{"formula": "bare Au(111) surface", "case": "surface Au atom (bonded to 9 Au, and to Ti of the adsorbate; level with the adsorbate-free surface's top heavy atom; one of 3 alike) beside the adsorbed product of the step TiCl4 → TiCl3* + Cl*, surface coverage 0.86 nm⁻²", "xc": "r2SCAN+rVV10", "remark": "the real surface's full reconstruction is left out; the product may have lower forms", "lower end of the Au–Au bond-length range [Å]": 2.86, "largest bond length d(Au–Au) [Å]": 2.96, "interatomic distance of the Au-Ti bond (substrate to adsorbate) [Å]": 2.89}